formula  symmetry  system  theory  volume [Å³ per atom]
HfTi3Si4  P21/m, monoclinic  ordered P21/m structure with 30% unlike-atom pairs  r2SCAN  15.3